DFT results

Zn2Mg2HF7 (space group Cm) / PET-MAD-S 1.6 (machine-learned potential) / polycrystalline transverse sound velocity 3.287 km/s / Θ_D (elastic) 492.1 K
ordered Al0.5In0.5P0.25As0.75 (space group Pmm2) / r2SCAN+D3(BJ) (remark: doubtful: it includes the strain energy of another functional's geometry) / ΔH_mix relative to In4PAs3 (Pmm2) and Al4PAs3 (Pmm2) 11.75 meV per atom
Ag6Ca6SbAsP4 (space group P-6) / PET-MAD-S 1.6 (machine-learned potential) / formation energy from the elements -0.85 eV/atom
3C-SiC (space group F-43m), B substituting for Si (B_Si), 1 in 27 / DFT-LDA / cell parameter a 4.322 Å / average distance from the dopant site to its 4 nearest neighbors 1.746 Å / relative change in mean atomic volume -1.222 %
CaTiO2Te (space group P3m1), (11-20) surface, 3.7 Å film / DFT (PBEsol) / calculated E_g^dir 1.680 eV
GaSb (gallium antimonide) (space group I-4m2) / LDA (VWN) / density of electronic states g(E) within roughly 0.2 eV on either side of the Fermi level 0.397 states/eV per atom / Fermi-surface average of v_F 11.79 10⁵ m/s
ZrMg4GeO8 (space group I-4) / DFT (PBEsol) / compression modulus 96 GPa
TaMo3S8 (tantalum molybdenum sulfide) (space group Pmm2), neutral O interstitial (O_i), 24-atom cell / DFT (r2SCAN) / density of electronic states g(E) within roughly 0.4 eV on either side of the Fermi level 0.209 states/eV per atom
GeSi3 (space group P2/m), (001) surface, 20.1 Å film, hydrogen-capped / PBE0@PBE / calculated electronic band gap 1.83 eV
MgSnSe2 (magnesium tin selenide) (space group P4/mmm) / revTPSS / density of electronic states g(E) within roughly 0.4 eV on either side of the Fermi level 0.086 states/eV per atom
intermetallic Au3AgIn(11-20) surface (space group P3m1), 9.2 Å film / DFT (PBEsol) / WF 4.75 eV
Hf3W3Sb2 (hafnium tungsten antimonide) (space group R32) / DFT (PBEsol) / density of electronic states g(E) within roughly 0.4 eV on either side of the Fermi level 0.535 states/eV per atom